Simulation summary

crystal  case  theory  remark  bond length F-Ti (to the surface) [Å]  height above the adsorbate-free surface's top heavy atom [Å]
bare TiN(100)  F atom (bonded to Ti of the surface) of reacted CF (split into C (on N and Ti) and F (on Ti)), coverage 0.86 per nm²  r²SCAN+rVV10  other products may be lower  1.81  2.0